First-principles data

Calculations on the reaction phenol → C6H5O* + H* (by C-H scission, on the surface's metal atoms) on bare (100) face of TiN (1.16 nm² cell) with r2SCAN+rVV10 yield a Bader charge of the reacting Ti atom at the transition state of 1.83 e, a Bader charge of the reacting C atom at the transition state of -0.24 e and a Bader charge of the reacting H atom at the transition state of -0.27 e.